| Compound | Method | Remark | Decadic logarithm of the forward rate coefficient in s⁻¹ at 200 °C | Decadic logarithm of the forward rate coefficient in s⁻¹ at 300 °C | Decadic logarithm of the forward rate coefficient in s⁻¹ at 400 °C | log10(k_rev/s⁻¹) at 300 °C, per site at unit coverages |
|---|---|---|---|---|---|---|
| reaction AlCpCl* → Al(Cp)* + Cl* on Al-terminated NiAl(100) | harmonic transition-state theory on optB88-vdW//rev-vdW-DF2 | the same calculation in rev-vdW-DF2 missed its lab check on barriers; an adsorbate's ring lies on the surface, and has nearly left its metal | 8.2 | 9.0 | 9.6 | 7.8 |